1. the gas-phase dissociative electron attachment e⁻ + Zr(OiPr) → Zr⁻ + OiPr: B2GP-PLYP-D3(BJ)//ωB97X-D3(BJ) (remark: not checked against measurements; spin-contaminated; an atom's spin-orbit lowering may be too small) thermochemical threshold energy at 0 K 4.76 eV
2. gas-phase ion-pair formation e⁻ + IrCp(CO)(PH3) → IrCp(PH3)⁻ + CO⁺ + e⁻: ωB97M-V//ωB97X-D3(BJ) (remark: not checked against measurements) thermochemical threshold energy at 0 K 16.23 eV
3. dissociative ionization of gas-phase BFBr₂ by electron impact to give BFBr⁺ + Br + 2e⁻: CCSD(T)//ωB97X-D3(BJ) (remark: not checked against measurements) thermochemical threshold energy at 0 K 11.96 eV
4. the gas-phase dissociative electron attachment e⁻ + B(OiPr) → B + OiPr⁻: CCSD(T)//ωB97X-D3(BJ) (remark: not checked against measurements) thermochemical threshold energy at 0 K 4.46 eV
5. gas-phase ion-pair formation e⁻ + Fe(allyl) → Fe⁺ + allyl⁻ + e⁻: ωB97M-V//ωB97X-D3(BJ) (remark: not checked against measurements; a ground state's spin is unsure) thermochemical threshold energy at 0 K 8.67 eV
6. dissociative ionization of gas-phase HfF₃Cl by electron impact to give HfF₂Cl⁺ + F + 2e⁻: r2SCAN-D4//ωB97X-D3(BJ) (remark: not checked against measurements) thermochemical threshold energy at 0 K 14.85 eV
7. the gas-phase ion-pair formation e⁻ + acnac → CH3CCHC(O)CH3⁻ + NMe⁺ (rearranged) + e⁻, parent molecule: the neutral radical of the 4-methylamino-3-penten-2-onato ligand: CCSD(T)//ωB97X-D3(BJ) (remark: not checked against measurements) thermochemical threshold energy at 0 K 10.17 eV
8. gas-phase electron-impact dissociative ionization Si(SiCl₃) + e⁻ → Si⁺ + SiCl₃ + 2e⁻: B2GP-PLYP-D3(BJ)//ωB97X-D3(BJ) (remark: not checked against measurements) thermochemical threshold energy at 0 K 10.69 eV